DFT results

At the DFT-PBE level, CoFe2Mn (Imma, #74) (remark: doubtful: it includes the strain energy of another functional's geometry) shows a mixing energy relative to MnFe3 and MnCo3 in the P4/mmm structure of -32.29 meV/atom.